First-principles data

Task: estimate the r²SCAN+rVV10 result for C10H14B2Cl4N2O4Pd (P-1, #2).
Answer: electric field gradient V_zz at N 1.62 ×10²¹ V/m², asymmetry parameter of the electric field gradient at N 0.63, absolute value of the nuclear quadrupole coupling constant of nitrogen 0.798 MHz, highest NQR transition frequency for N 0.724 MHz, electric field gradient V_zz at B 2.96 ×10²¹ V/m² and asymmetry parameter of the electric field gradient at B 0.20

Q: What does DFT (r2SCAN) give for TiCrMnIr intermetallic (F-43m, #216)?
A: The rigidity modulus is 101 GPa, the Young's modulus (Y) is 253 GPa, the Poisson's ratio σ is 0.25, the mass density is 10.1 g/cm3, the K is 167 GPa and the universal elastic anisotropy index is 0.28.

Q: What does r²SCAN+rVV10 give for KHICl (Pm, #6)?
A: The m_dh* is 6.1 m_e, the valence-band effective DOS at 300 K is 3.8e+20 cm⁻³ and the energy separation ΔE to the next valence band is 0.12 eV.

Task: estimate the r²SCAN + SOC result for KTlTcCl6 (P-31c).
Answer: magnetocrystalline anisotropy constant 0.063 MJ/m³ and magnetocrystalline anisotropy energy 0.11 meV per magnetic atom

Q: What does DFT (r2SCAN) give for Zr5Fe4Pd (P4/mmm)?
A: The ΔE_f is -0.16 eV per atom.

Q: What does DFT (r2SCAN) give for Fe2MnSn intermetallic (I4mm, #107)?
A: The Fermi-level density of states is 0.53 per eV per atom.

Task: estimate the DFT (r2SCAN) result for HfNi5 intermetallic (F-43m, #216).
Answer: Hf magnetic moment -0.09 Bohr magnetons

Q: What does DFT (r2SCAN) give for Mg2B2O5 (dimagnesium diborate) (P1, #1)?
A: The ΔE_f is -2.78 eV per atom.